r2SCAN+rVV10 run on Cl-saturated Si(111) (one Cl bonded to each top Si atom) after 1.7 Cl per nm² has been adsorbed, 1.15 nm² cell (remark: a rebuilt layer, which a real surface needn't reach; from a provisional projection) finished: mean ICOHP of the intact back bonds to Si before the modification (lifted surface Si bonded to 1 Cl of the added atoms) = -5.52 eV, mean ICOHP of the intact back bonds to Si after the modification (lifted surface Si bonded to 1 Cl of the added atoms) = -5.15 eV